First-principles data

monoclinic Tl3Ce2USe6 [C2/m, No. 12] / r2SCAN+rVV10 / mean atoms-in-molecules (AIM) charge on Tl: 0.56 e / mean atoms-in-molecules (AIM) charge on Ce: 1.77 e / mean atoms-in-molecules (AIM) charge on U: 1.85 e / mean atoms-in-molecules (AIM) charge on Se: -1.18 e
orthorhombic LaY$_{2}$Sb [Cmcm, no. 63] / r2SCAN+rVV10 / mean atoms-in-molecules (AIM) charge on La: 0.70 e / mean atoms-in-molecules (AIM) charge on Y: 0.76 e / mean atoms-in-molecules (AIM) charge on Sb: -2.22 e